Calculated properties

Compound & Symmetry & experiment & Theory & Net magnetic moment [μB/atom] \\
\hline
InSb$_3$Se$_6$ & P2$_1$/m, No. 11 & - & r2SCAN+rVV10 & 0.00 \\
pyrochlore-type La$_2$Zr$_2$O$_7$ & - & - & r²SCAN & 0.00 \\
Mn$_2$Sn$_3$O$_8$ & C2/m, No. 12 & - & r²SCAN & 0.00 \\
cubic spinel CdV$_2$O$_4$ & - & - & r²SCAN & 0.00 \\
Mg$_3$Ni & P4$_2$/mnm, No. 136 & - & revTPSS & 0.00 \\
Mn$_5$Ge$_3$ & P6$_3$/mcm, No. 193 & saturation moment per atom = 1.56 μB (hexagonal Mn5Si3 (D8_8) type, earlier measurement) & r²SCAN & 1.92 \\
Mn$_2$FeSn$_3$ & Cmmm, No. 65 & - & r²SCAN & 0.00 \\
AgCoF$_6$ & P$\bar{1}$, No. 2 & - & r2SCAN+U+rVV10 & 0.00 \\
CoC6H2O4N2·4H2O & C2/c & - & r2SCAN+rVV10 & 0.00 \\
ScWO$_4$ & P2/c, No. 13 & - & r2SCAN+U & 0.00 \\
ZnMnTi2O6 & R3 & - & r2SCAN+U & 0.00 \\
RuIr & P$\bar{6}$m2, No. 187 & - & r²SCAN & 0.00 \\
Fe$_3$(SO$_4$)$_4$·2H$_2$O & P2$_1$/c, No. 14 & - & r2SCAN+U & 0.00 \\
Li$_2$Te & P6$_3$/mmc, No. 194 & - & r²SCAN & 0.00 \\
Fe$_3$O$_2$(O$_2$)$_3$ & R$\bar{3}$m, No. 166 & - & HSE & 0.55 \\
YIr3 & R-3m & - & r²SCAN & 0.00 \\